First-principles data

Compound  Space group  Case  Method  Result
ZnCs₂Po₂  C2/c, No. 15  Ba atom occupying a Cs lattice site, 1 of 12 replaced  HSE06  calculated largest gap near E_F 1.727 eV; calculated gap between the highest occupied and lowest unoccupied levels 0.000 eV
AlLiRb₂F₆  P3̄m1, No. 164  Si atom occupying an Al lattice site, 1 of 6 replaced  sX-LDA  calculated largest gap near E_F 8.924 eV; net spin magnetisation per cell 1 Bohr magnetons; largest local magnetic moment (spin contribution) 0.016 Bohr magnetons